DFT results

[TASK on r2SCAN geometries] InAs (space group F-43m) doped with 5.6×10²⁰ cm⁻³ Hf occupying 3.12% of the In sublattice, periodically arranged neutral impurities, cell dimensions from r2SCAN+rVV10 for the undoped crystal, no spin-orbit interaction (remark: not checked against measurements; dopant states pin the Fermi level, so the carrier count is an estimate): mean energy of the minority-spin Hf d level in the conduction band (above the valence band edge) = 2.36 eV, bottom of the minority-spin Hf d level in the conduction band (above the valence band edge) = 2.23 eV, top of the minority-spin Hf d level in the conduction band (above the valence band edge) = 2.60 eV, filling of the minority-spin Hf d level in the conduction band = 0.0 %, share on Hf of the minority-spin Hf d level in the conduction band = 39 %